Computed values

AlLaLi2O4 (I-42m, No. 121) / DFT-HSE06 / calculated direct band gap: 6.76 eV / mass per unit volume: 4.53 g/cm3 / E_hull (compound itself excluded from the hull): 27 meV atom⁻¹
Cu2Cd5GaS8 (P-42m) / DFT-r2SCAN / incompressibility: 66 GPa
BeCaI4 (P2_1/c, No. 14), (012) face / r²SCAN+rVV10 / surface energy per unit area: 0.20 J/m²
Th7BiYBa23S56 (Amm2, No. 38) / r²SCAN+rVV10 / calculated band gap: 1.67 eV
InBiF8 (C2/m, No. 12) / r²SCAN with spin-orbit coupling / r²SCAN spin-splitting energy ΔE at the VBM: 0.000 meV / linear spin-splitting coefficient at the valence band maximum (r2SCAN): 0.00 eV Å / Rashba contribution to the spin texture at the valence band edge (r2SCAN): 0.00 % / r2SCAN spin splitting at the conduction band minimum: 0.000 meV / coefficient of the k-linear term in the conduction-band-edge spin splitting calculated with r2SCAN: 0.00 eV Å
V3P2O8 (Pca2_1, No. 29) / r²SCAN+U / shear elastic modulus: 55 GPa / Young's modulus E: 141 GPa
Al3Ga2Sb5 (Imm2, No. 44) / r²SCAN+rVV10 / ionisation energy of a hydrogen-like donor: 14.4 meV / donor Bohr radius: 38.0 Å / static permittivity εs in the screened Coulomb potential of a point charge: 13.0
Cd2Sr4As2Se3 (P-3m1, No. 164), (01-13) face / r²SCAN+rVV10 / surface energy per unit area: 0.54 J/m²